Computed values

| formula | space group | case | method | remark | computed bandgap [eV] | experiment |
|---|---|---|---|---|---|---|
| monoclinic C₂H₆Cd | P2₁/c | - | DFT-LDA | - | 3.88 | - |
| cubic double perovskite Sr₂AlTaO₆ | - | +0.5% biaxial strain in the (110) plane | vdW-DF3-opt2 | - | 3.60 | - |
| tetragonal TiAuAg | I4mm | - | DFT-LDA | - | 0.00 | - |
| monoclinic MnCuSi | Cm | - | GGA-PBEsol | doubtful | 0.00 | - |
| hexagonal Ti₂Sn | P6₃/mmc | -2.4% biaxial strain in the (10-10) plane | GGA-PBEsol | - | 0.00 | - |
| orthorhombic Ir₃Pd | Pmmn | on the lattice of Co3Pd | r2SCAN meta-GGA | - | 0.00 | - |
| CoPd2RuGe8 | C2 | - | AM05 | - | 0.00 | - |
| rhombohedral CoPd₅ | R32 | - | MS-PBEl | - | 0.00 | - |
| B3 BeS | - | - | mBJ | - | 4.34 | band gap = 5.5 eV |
| NiSeO3 | Pnma | -4.5% biaxial strain in the (001) plane | TM | not the ground state | 1.38 | - |
| triclinic C₆H₆N₄O₂ | P1̄ | at 6 GPa | rVV10 | doubtful: the cell isn't fully relaxed | 2.13 | - |
| monoclinic Cu₃Al₅ | C2/m | at 16 GPa | optB86b-vdW | - | 0.00 | - |